DFT results

Formula, Space group, Case, Functional, Remark, Result
Os2P2NCl, Pc, -, LDA, -, computed smallest direct gap 0.491 eV
ZnGePSb, Pmm2, -, PBE, -, mass density 4.857 g/cm^3; average nearest-neighbor distance 2.467 Å; unit-cell parameter a 4.046 Å; cell length b 4.134 Å; length of lattice vector c 5.944 Å; mean bond length between the Ge site and its 4 nearest neighbours 2.550 Å
VTaLi2Se6, R3, -, PET-OMAD-S (machine-learned potential), -, bulk modulus 44 GPa
Cu2Sc, I4/mmm, pressurized to 5 GPa, RPBE, -, volume 15.0 Å³/atom
Nb4HfC2N3, R3m, -, PET-MAD-S 1.6 (machine-learned potential), -, formation enthalpy -1.13 eV atom⁻¹
BaPd2SbBi, Pmm2, under biaxial strain of -2.4% in the (001) plane, SevenNet-0 (machine-learned potential), -, E(ε) − E(0) 5.817 meV per atom; mean biaxial stress (tension positive) -1.457 GPa
BVO4, I-4, -, PBEsol, without LO-TO splitting, top zone-centre optical mode 1082 cm^-1
ordered Ga0.5Al0.5N, P3m1, under biaxial strain of +1.2% in the (0001) plane, HSE06@PBE, -, computed energy gap 3.54 eV
VNi4GeO8, Imm2, -, PBE+U, -, "computed Eg sampled on the k-grid (possibly larger than the full-zone gap, set to 0 when less than 0.1 eV) 1.43 eV"
Sc4BN5, R-3m, -, PBEsol, -, electronic density of states near the Fermi level (within about 0.2 eV) 0.016 states/eV per atom
Mo2WS6, Cm, -, MACE-MPA-0+D3(BJ) (machine-learned potential), -, volume 17.6 Å³/atom
Zn2SSe, P3m1, +0.75% biaxial strain in the (0001) plane, RPBE, -, volume 22.9 Å³/atom